Computed values

[r2SCAN] Co2AlSi2 (P-3m1), +1% equibiaxial strain in (0001): relative change in the (0001) interplanar spacing = -0.474 %
[HSE06] MgScZnPt (P4mm): computed energy gap = 0.00 eV
[HSE03+SOC] YTi2N3 (P-3m1), at the lattice parameters of YZr2N3: D(E) averaged from about 0.2 eV below to about 0.2 eV above EF = 0.339 states/eV per atom
[PBEsol] Ti6Al2P (P-62m): formation energy from the elements = -0.59 eV atom⁻¹
[PBEsol] Ga4AlP3As2 (R3m), under biaxial strain of +3% in the (10-10) plane, other dimensions fixed: strain energy per atom = 21.40 meV atom⁻¹, avg. in-plane stress (+ = tension) = 5.050 GPa
[r2SCAN] Hf4RhZn (P4/mmm), under biaxial strain of +3% in the (001) plane, other dimensions fixed: mean nearest-neighbour distance = 2.913 Å, minimum first-shell coordination distance d_min of Hf = 2.874 Å, distance from hafnium to the furthest atom in its first coordination sphere = 3.645 Å
[r2SCAN+D3(BJ)] CsSrInI6 (P312): electron effective mass = 0.76 m0
[r2SCAN] Al4Se3S2 (C2/m), on the lattice of In4Se3S2 (remark: without LO-TO splitting): highest Γ-point phonon frequency = 334 1/cm